Task: estimate the HSE06 on r2SCAN+rVV10 geometries result for zinc blende AlN co-doped with 12.5% Sr and 12.5% Si on the cation sites (stress-free, Al36Sr6Si6N48 SQS supercell, one configuration) (remark: this method missed its lab check).
Answer: computed energy gap (counting any defect levels) 3.20 eV

Task: estimate the DD-PBE0 on HSE06 geometries result for the vacancy-Y pair (v_Al–Y_Al) in aluminum nitride (charge -2, spin 1/2, about Cs symmetry, nucleus: N with 3 Al at 1.81 to 2.06 Å and 1 Y at 2.17 Å, 2.91 Å from the atom with the most spin).
Answer: a_iso(¹⁴N) 6.41 MHz, ¹⁴N dipolar HFCC A_dip (A∥ = A_iso + 2A_dip) 2.50 MHz, CQ(¹⁴N) -1.08 MHz and local spin population from Voronoi analysis 0.047 electrons

Task: estimate the B3LYP-D4/C-PCM result for the first transition state in the aqueous cleavage of the Ge-Ge bond of Ge(GeH3)(OH)2-GeH3 (a cluster model of germanium) by HF2⁻ (2 further explicit waters, etchant at 1 mol/L, direct path with no adduct; at this point: Ge-F forms and Ge-Ge breaks).
Answer: germanium–germanium separation along the bond to the leaving group 3.557 Å, magnitude of the imaginary vibrational frequency 40 cm^-1, forming Ge–F bond distance 1.826 Å and angle between the incoming and leaving groups at the reaction center 165 °

Task: estimate the r2SCAN+rVV10 result for one P atom on free-standing monolayer 1H-WS2 with one S vacancy in the upper face (remark: barely checked against measurements).
Answer: adsorption energy at the most favorable site (isolated-atom reference, positive if exothermic) 4.52 eV and ΔE vs a pristine-sheet adatom (deepest site) -3.94 eV

Q: What does r²SCAN give for interstitial Ir in amorphous Ta3N5 (total cell charge +1, mean over cells of the lowest-energy site) (remark: this method missed its lab check; a learned potential made the glass)?
A: The separation of the iridium atom from its closest neighbor is 2.00 Å.

Q: What does B3LYP-D4/C-PCM with no outer waters give for the aqueous species Pt(C3H2O4)(OH)(H2O)⁻ (square planar, singlet, ligand bound by 2 carboxyl O; ligand, in any protonation state: malonate)?
A: The harmonic frequency of the highest-energy normal mode is 3784 cm^-1.

Q: What does PBEsol on HSE06 geometries give for W on Zr's site in monoclinic ZrO2 (P21/c) (charge +1, spin 1/2, about C1 symmetry, nucleus: W with 7 O at 1.91 to 2.24 Å, part of the defect and with the most spin)?
A: The local spin population from Voronoi analysis is 0.677 electrons.

Task: estimate the DD-r2SCAN result for a vacancy of O next to interstitial H in alpha-quartz SiO2 (P3221) (net spin 0 μB at charge +3 and 1 μB at charge +2) (remark: one charge is never the lowest (negative U); the pair isn't bound at some charges; an unsure charge correction; such values missed their lab check).
Answer: vertical emission energy for radiative capture of an electron by the defect in charge state +3 3.09 eV, vertical photoionization energy for electron emission from charge state +2 7.94 eV, classical (Franck-Condon) emission energy for radiative hole capture at charge +2 2.64 eV and E_abs for hole photoemission to the valence band from q = +3 (vertical) 7.49 eV

Q: What does RPBE give for Mo3Al (Pm-3n) (Cr3Si structure, under uniaxial tensile stress along [111])?
A: The true stress in tension at 15% strain is 27.1 GPa, the true stress in tension at 17.5% strain is 29.0 GPa, the true stress in tension at 20% strain is 30.1 GPa, the true stress in tension at 21.3% strain is 30.2 GPa, the true stress in tension at 22.5% strain is 30.1 GPa and the true stress in tension at 23.8% strain is 29.6 GPa.

Q: What does LC-ωPBE-D3(BJ)/SMD//B3LYP-D4 give for the rupture of the W–N bond of WO2(OH)-NHWO2OH (a molecular model of the oxidised surface of tungsten nitride) by the HF2⁻ anion in water (+3 explicit H₂O, c(etchant) = 1 mol/L, metal first coordinates the entering group, alternative to the most favorable path found) (remark: this method missed its lab check; the metal has fewer neighbors than in many solids, so may react far more easily than its film; the metal may hold too few waters; ωB97M-V's barriers on metals are below measured ones; forms with a further bridge, which can be much lower, were left out)?
A: The Gibbs free energy barrier at 25 °C (largest rise from the reactants or any preceding minimum) is 38.8 kJ/mol.

Q: What does r2SCAN-D4/SMD//B3LYP-D4 give for the reaction H3PO4 + Si(OH)2(OSiH3)(CH2CH2CF3) → Si(OH)2(CH2CH2CF3)(OP(O)(OH)2) + SiH3(OH) in aqueous solution (pure water as a continuum only, non-dissociated solutes at 1 mol/L) (remark: checked against only a few measurements)?
A: The change in Gibbs energy on reaction at 25 °C is 11.4 kJ/mol.

Q: What does LC-ωPBE + transition-state theory with a kT/h prefactor give for a dangling bond of Ge3≡Ge• type near the Ge(001)/GeO2 interface (0.9 Å into the Ge from interface 1, total charge 0, reaction: Ge• + HCl → Ge-Cl + H) (remark: one path at one site in one model; an end point may not be fully relaxed; may include a change elsewhere in the stack; not checked against measurements)?
A: The base-10 logarithm of the zero-point-corrected forward rate in s⁻¹ at 125 °C is -4.1, the base-10 logarithm of the zero-point-corrected forward rate in s⁻¹ at 400 °C is 3.1, the log10(k_reverse [s⁻¹]) at 125 °C, incl. ZPE is 5.5 and the log10(k_reverse [s⁻¹]) at 400 °C, incl. ZPE is 8.8.

Task: estimate the binary-encounter-Bethe (BEB) theory on G0W0 levels//ωB97X-D3(BJ) result for gaseous HOCH2CH2OH (name: ethylene glycol) (remark: not checked against measurements).
Answer: electron ionization (EI) cross-section peak energy 86 eV

Q: What does r²SCAN give for a Zn atom (bonded to 4 O; 2.96 Å from the defect) at an O vacancy holding one H (charge -1; as H on metal; the missing O was bonded to 1 Ga and 3 Zn; nearest metals Zn at 1.3 Å, Ga at 1.7 Å, Zn at 2.0 Å, Zn at 2.1 Å and Zn at 3.2 Å) in amorphous Ga-Zn oxide (Ga:Zn = 1:2) (remark: not checked against measurements; a learned potential made the glass; it may ionize in a larger cell; metals trap two of the electrons, and in HSE06 such forms are almost never as stable as charge +1; without the cell's charged background, about 0.2 eV higher per unit of positive charge; with the core hole its sign may differ)?
A: The Zn 1s BE shift (initial state only) vs. mean Zn BE of the defect-free film is -0.27 eV and the initial-state ΔBE(Zn 1s) vs. the same atom without the defect is -0.02 eV.

Q: What does r2SCAN-D4/SMD//B3LYP-D4 give for the Si-N cleavage reaction in the SiN_x wet etch by aqueous HF (model cluster Si(NH2)2(OH)-NHSiH3) (1 M etchant, 4 more waters treated explicitly, associative channel) (remark: this method missed its lab check; the change with temperature is unreliable; probably overstates the barrier, as another protonated group would leave first; ωB97M-V's Si-N barriers are far below those from measured etch rates)?
A: The per-bond log10 TST rate (rate in s⁻¹) for 1 M etchant at T = 80 °C is 6.1.

Task: estimate the rev-vdW-DF2 result for the reaction SiH4* → SiH3* + H* on Ru/Si-terminated CsCl-type RuSi(110) precovered with 13.4 O per nm² (slab cell with a surface area of 0.97 nm²) (remark: this method missed its lab check on clean surfaces' barriers; the layer has a lower arrangement that the search missed; the surface itself rearranges; counts from the reactant's rearranged layer; the top may be too high, as its layer is in a higher form than the reactant's; may include a further rebuilding of the surface; DFT didn't follow the whole path; an earlier saddle may be higher; it binds differently on the clean surface).
Answer: change in transition-state energy from the clean surface, with both energies relative to the gas 1.52 eV

Q: What does r²SCAN give for a Ga atom (bonded to 4 O; 2.86 Å from the defect) at interstitial H (charge -1; as a hydroxyl; nearest metals Ga at 2.4 Å, Zn at 2.5 Å, Ga at 2.7 Å, Zn at 2.8 Å and Ga at 2.9 Å) in a-GaZnO (Ga:Zn = 2:1) (remark: not checked against measurements; a learned potential made the glass; metals trap two of the electrons; includes a lasting rearrangement of the glass; without the cell's charged background, about 0.2 eV higher per unit of positive charge; with the core hole its sign may differ)?
A: The Ga 1s BE shift (initial state only) vs. mean Ga BE of the defect-free film is 0.23 eV and the initial-state ΔBE(Ga 1s) vs. the same atom without the defect is 0.14 eV.

Q: What does DLPNO-CCSD(T)/CBS//B3LYP-D4 plus ωB97M-V/SMD solvation with no outer waters and a literature proton hydration energy give for the acid dissociation [Ag(C2H8N2)(H2O)2]⁺(aq) ⇌ [Ag(C2H8N2)(OH)](aq) + H2O + H⁺(aq) (ligand, in any protonation state: ethylenediamine) (remark: the same calculation in ωB97M-V/SMD missed its lab check; the method's mean absolute error on like measurements is 4.4 log units)?
A: The negative base-10 logarithm of the acid dissociation constant at 25 °C is 11.7.

Q: What does BEEF-vdW on rev-vdW-DF2 geometries give for an ordered monolayer of the sulfonic acid C8H18O3S (R-SO3H → RSO3* + ½ H2, R = octyl) on bare Ta(110) substrate (2-molecule cell, 5.21 molecules/nm²) (remark: this kind of calculation missed its lab check; such changes were mostly too negative)?
A: The change in work function after coating (Δφ) is -2.59 eV.

Q: What does PBEsol on HSE06 geometries give for an O vacancy (charge +2; 1.3 Å into the amorphous SiO2 from the interface; nearest its centre are O at 2.6 Å, O at 2.7 Å and Si at 2.9 Å) in a stack of amorphous SiO2 film on a β-Ga2O3(-201) substrate (remark: atoms' shifts narrowly missed their lab check; one small model of the interface; includes a wider rearrangement of the stack; atoms move off their sites)?
A: The defect-induced initial-state O 1s core-level shift for one atom 2.6 Å from the defect center is 0.93 eV, the defect-induced initial-state O 1s core-level shift for one atom 2.7 Å from the defect center is 1.17 eV, the defect-induced initial-state Si 2p core-level shift for one atom 2.9 Å from the defect center is 0.81 eV, the defect-induced initial-state O 1s core-level shift for one atom 3.0 Å from the defect center is 0.89 eV, the defect-induced initial-state O 1s binding-energy shift for one atom 3.1 Å from the defect center (lower-valued of 2 site types at that distance) is 0.34 eV and the average initial-state O 1s BE shift due to the defect for the 2 atoms in the higher-valued of 2 groups 3.1 Å from its center is 0.86 eV.

Q: What does HISS give for defect complex of an oxygen vacancy and an added nitrogen atom near the a-HfO2/a-InGa3Zn2O8 heterointerface (within non-crystalline HfO2, 2.0 Å from interface no. 1) (remark: one site in one model; the defect moves or rebonds away from this site; includes a wider rearrangement of the stack; the same calculation in HSE06 missed its lab check)?
A: The +5/+4 trap level above the valence band edge of amorphous InGa3Zn2O8 is 2.31 eV.

Q: What does LAK ΔSCF on r2SCAN geometries give for an N atom (bonded to 6 Ti at 2.15 to 2.17 Å; 3.0 Å from the defect's centre; 3.5 Å into the electrode from the electrode's outer plane that the polarization points away from) at O on N's site (3.5 Å into the electrode from the electrode's outer plane that the polarization points towards) in a stack of orthorhombic Hf0.5Zr0.5O2 between TiN(111) electrodes with 5.6 more O per nm² (remark: atoms' shifts narrowly missed their lab check; one small model of the interface; the oxide has a head-to-head domain wall)?
A: The Fermi-level-referenced N 1s binding energy (calibrated with one measured line) is 396.92 eV and the N 1s CLS vs. the average BE in the defect-free electrode interior is 0.02 eV.

Task: estimate the r²SCAN result for the H-S pair (H_i–S_P) in gallium phosphide (charge state 0) (remark: such values missed their lab check, which had only other elements; one k-point can split like atoms by about 0.3 eV).
Answer: P 2p BE shift vs. defect-free bulk in the initial-state approximation (single atom 4.5 Å from the defect centre, higher-valued of 2 environments at this distance) 0.08 eV and initial-state P 2p core-level binding energy shift relative to the pristine crystal for an atom 6.0 Å from the defect center -0.12 eV

Q: What does r²SCAN give for an O atom (bonded to 1 In and 2 Ga; 3.81 Å from the defect) at an O vacancy (charge 0; the missing O was bonded to 1 In and 2 Ga; nearest metals Ga at 1.6 Å, In at 1.7 Å, Ga at 2.2 Å, Zn at 2.9 Å and In at 3.1 Å) in amorphous indium gallium zinc oxide with an atomic ratio of In:Ga:Zn = 2:3:1 (remark: such values missed their lab check; a learned potential made the glass)?
A: The ¹⁷O C_Q is 4.63 MHz and the quadrupolar asymmetry parameter ηQ is 0.54.